DFT results

With r²SCAN+U, we obtain for the CoAgF3(11-20) surface [R-3c] (outermost layer 2 F, subsurface F) an outer atoms move out from slab middle (F) of -0.28 Å.